Computed values

With transition-state theory on r²SCAN+rVV10, we obtain for trichloro(cyclopentadienyl)hafnium adsorbed on a full inhibitor layer of acetic acid (bound by AcOH + OH* → C2H3O2* + H2O; 6.7 per nm²) on amorphous HfO2 with 6.7 OH/nm² (1.19 nm² cell, gas at 10 Pa) (remark: not checked against measurements; one patch of a glass that a learned potential made; with estimated vibrations) a log10 of the fractional coverage of physisorbed or chemisorbed intact molecules in equilibrium with the gas at 250 °C, not counting reactions of -5.5.
Calculations on bis(ethylcyclopentadienyl)ruthenium adsorbed on a full inhibitor layer of aniline (bound by aniline → C6H6N* + H*; 1.4 per nm²), less one molecule per cell, on dehydrated amorphous SiO2 with 1.4 free OH groups per nm² and strained, exposed Si atoms (1.45 nm² cell, gas at 10 Pa) with transition-state theory on ωB97M-V//r²SCAN+rVV10 (remark: not checked against measurements; crowded by its periodic images; one patch of a glass that a learned potential made; the slab has a lower form; with estimated vibrations) yield a log10 of the fractional coverage of physisorbed or chemisorbed intact molecules in equilibrium with the gas at 250 °C, not counting reactions of -3.6.
With transition-state theory on optB88-vdW//r²SCAN+rVV10, we obtain for trimethylaluminium adsorbed on a full inhibitor layer of aniline (bound by aniline → C6H6N* + ½ H2; 2.7 per nm²), less one molecule per cell, on clean W(110) (1.48 nm² cell, gas at 10 Pa) (remark: not checked against measurements; with estimated vibrations) a log10 of the fractional coverage of physisorbed or chemisorbed intact molecules in equilibrium with the gas at 250 °C, not counting reactions of 0.0.
Calculations on (cyclopentadienyl)tris(dimethylamido)hafnium adsorbed on a full inhibitor layer of octylphosphonic acid (bound by OctPO3H2 → PC8H18O3* + ½ H2; 5.4 per nm²), less one molecule per cell, on bare Cu(111) (1.48 nm² cell, gas at 10 Pa) with transition-state theory on rev-vdW-DF2//r²SCAN+rVV10 (remark: not checked against measurements; the reference layer relaxed to a lower form; with estimated vibrations) yield a log10 of the fractional coverage of physisorbed or chemisorbed intact molecules in equilibrium with the gas at 250 °C, not counting reactions of -11.0.
Calculations on tris(acetylacetonato)rhodium adsorbed on a-Si3N4 with 4.3 NH2/nm² and 4.3 NH/nm² (2.33 nm² cell, gas at 10 Pa) with transition-state theory on optB88-vdW//r²SCAN+rVV10 (remark: not checked against measurements; one patch of a glass that a learned potential made; the slab has a lower form) yield a log10 of the fractional coverage of physisorbed or chemisorbed intact molecules in equilibrium with the gas at 250 °C, not counting reactions of -4.3.
With transition-state theory on r²SCAN+rVV10, we obtain for MoO2Cl2 adsorbed on a full inhibitor layer of benzenethiol (bound by PhSH → C6H5S* + ½ H2; 2.0 per nm²) on clean Mo(110) (1.54 nm² cell, gas at 10 Pa) (remark: not checked against measurements; the inhibitors move aside, over an unknown barrier; with estimated vibrations) a log10 of the fractional coverage of physisorbed or chemisorbed intact molecules in equilibrium with the gas at 400 °C, not counting reactions of 0.0.
Calculations on methoxo(methyl)bis(methylcyclopentadienyl)hafnium adsorbed on bare (001) face of TiSi2 in the C54 structure (Strukturbericht notation) (1.57 nm² cell, gas at 10 Pa) with transition-state theory on r²SCAN+rVV10 (remark: not checked against measurements; a lower, reacted state exists; the slab has a lower form) yield a log10 of the fractional coverage of physisorbed or chemisorbed intact molecules in equilibrium with the gas at 250 °C, not counting reactions of -0.9.
Calculations on bis(ethylcyclopentadienyl)ruthenium adsorbed on a full inhibitor layer of aniline (bound by aniline → C6H6N* + ½ H2; 4.3 per nm²), less one molecule per cell, on bare NiAl(110) slab (0.92 nm² cell, gas at 10 Pa) with transition-state theory on r²SCAN+rVV10 (remark: not checked against measurements; crowded by its periodic images; with estimated vibrations) yield a log10 of the fractional coverage of physisorbed or chemisorbed intact molecules in equilibrium with the gas at 250 °C, not counting reactions of -6.9.
With transition-state theory on r²SCAN+rVV10, we obtain for tricarbonyl(trimethylenemethane)ruthenium adsorbed on a full inhibitor layer of butanethiol (bound by BuSH + NH2* → C4H9S* + NH3; 3.4 per nm²), less one molecule per cell, on Si(100)-(2×1) surface with one NH2 and one H per dimer and all NH2 groups aligned on one side of the row (1.18 nm² cell, gas at 10 Pa) (remark: not checked against measurements; with estimated vibrations) a log10 of the fractional coverage of physisorbed or chemisorbed intact molecules in equilibrium with the gas at 250 °C, not counting reactions of -8.7.
With transition-state theory on optB88-vdW//r²SCAN+rVV10, we obtain for bis(ethylcyclopentadienyl)ruthenium adsorbed on a full inhibitor layer of butanethiol (bound by BuSH + OH* → C4H9S* + H2O; 4.1 per nm²) on a-MoO3 with 4.1 OH/nm² (Mo native oxide model) (1.46 nm² cell, gas at 10 Pa) (remark: not checked against measurements; one patch of a glass that a learned potential made; with estimated vibrations) a log10 of the fractional coverage of physisorbed or chemisorbed intact molecules in equilibrium with the gas at 250 °C, not counting reactions of -3.5.
Calculations on HfCl4 adsorbed on a full inhibitor layer of 3-hexyne (bound by hexyne + H* → C6H11*; 2.7 per nm²), less one molecule per cell, on OH-terminated a-WO3 (4.1 OH/nm²) as a model for tungsten native oxide (1.46 nm² cell, gas at 10 Pa) with transition-state theory on HSE06-D3(BJ)//r²SCAN+rVV10 (remark: not checked against measurements; one patch of a glass that a learned potential made; the adsorbed precursor has a lower state, perhaps behind a barrier; with estimated vibrations) yield a log10 of the fractional coverage of physisorbed or chemisorbed intact molecules in equilibrium with the gas at 250 °C, not counting reactions of -4.3.
With transition-state theory on rev-vdW-DF2//r²SCAN+rVV10, we obtain for (tert-butylimido)tris(dimethylamido)tantalum adsorbed on a full inhibitor layer of (dimethylamino)trimethylsilane (bound by SiMe3(NMe2) → SiC5H14N* + ½ H2; 1.9 per nm²) on clean Ru(0001) (1.57 nm² cell, gas at 10 Pa) (remark: not checked against measurements; with estimated vibrations) a log10 of the fractional coverage of physisorbed or chemisorbed intact molecules in equilibrium with the gas at 250 °C, not counting reactions of -10.4.
Calculations on tricarbonyl(cycloheptatriene)molybdenum adsorbed on a full inhibitor layer of ethanol (bound by EtOH → C2H5O* + ½ H2; 6.7 per nm²) on bare TiN(100) slab (1.78 nm² cell, gas at 10 Pa) with transition-state theory on optB88-vdW//r²SCAN+rVV10 (remark: not checked against measurements; its electronic state is in doubt; with estimated vibrations) yield a log10 of the fractional coverage of physisorbed or chemisorbed intact molecules in equilibrium with the gas at 250 °C, not counting reactions of -8.9.
With transition-state theory on ωB97M-V//r²SCAN+rVV10, we obtain for bis(cyclopentadienyl)ruthenium adsorbed on amorphous InGaZnO4 with 6.9 OH/nm² (1.16 nm² cell, gas at 10 Pa) (remark: not checked against measurements; one patch of a glass that a learned potential made; the slab has a lower form) a log10 of the fractional coverage of physisorbed or chemisorbed intact molecules in equilibrium with the gas at 250 °C, not counting reactions of -3.6.
With transition-state theory on rev-vdW-DF2//r²SCAN+rVV10, we obtain for bis(cyclopentadienyl)ruthenium adsorbed on hydroxylated (0001) face of hexagonal wurtzite ZnO with OH in bridging positions at 5.6 groups per nm² (1.08 nm² cell, gas at 10 Pa) (remark: not checked against measurements; the polar slab has an unscreened field) a log10 of the fractional coverage of physisorbed or chemisorbed intact molecules in equilibrium with the gas at 250 °C, not counting reactions of -7.4.
Calculations on (cyclopentadienyl)indium adsorbed on a full inhibitor layer of (dimethylamino)trimethylsilane (bound by SiMe3(NMe2) + H* → SiC3H9* + C2H7N; 2.7 per nm²), less one molecule per cell, on amorphous Al2O3 with 7.2 OH/nm² (1.11 nm² cell, gas at 10 Pa) with transition-state theory on ωB97M-V//r²SCAN+rVV10 (remark: not checked against measurements; one patch of a glass that a learned potential made; the slab has a lower form; with estimated vibrations) yield a log10 of the fractional coverage of physisorbed or chemisorbed intact molecules in equilibrium with the gas at 250 °C, not counting reactions of -3.4.
Calculations on tricarbonyl(trimethylenemethane)ruthenium adsorbed on H-passivated Ge(100)-2×1 with each dimer atom bonded to one H (1.28 nm² cell, gas at 10 Pa) with transition-state theory on HSE06-D3(BJ)//r²SCAN+rVV10 (remark: not checked against measurements) yield a log10 of the fractional coverage of physisorbed or chemisorbed intact molecules in equilibrium with the gas at 250 °C, not counting reactions of -8.6.
With transition-state theory on optB88-vdW//r²SCAN+rVV10, we obtain for tricarbonyl(2,3-dimethylbutadiene)ruthenium adsorbed on hydroxylated hexagonal La2O3(0001), with 10.0 OH per nm² (1.20 nm² cell, gas at 10 Pa) (remark: not checked against measurements; the slab has a lower form; the surface has many forms, and lower ones may exist) a log10 of the fractional coverage of physisorbed or chemisorbed intact molecules in equilibrium with the gas at 250 °C, not counting reactions of -6.2.
Calculations on tricarbonyl(trimethylenemethane)ruthenium adsorbed on a full inhibitor layer of butylphosphonic acid (bound by BuPO3H2 → PC4H10O3* + ½ H2; 4.8 per nm²) on clean Pt(111) (1.67 nm² cell, gas at 10 Pa) with transition-state theory on r²SCAN+rVV10 (remark: not checked against measurements; with estimated vibrations) yield a log10 of the fractional coverage of physisorbed or chemisorbed intact molecules in equilibrium with the gas at 250 °C, not counting reactions of -10.9.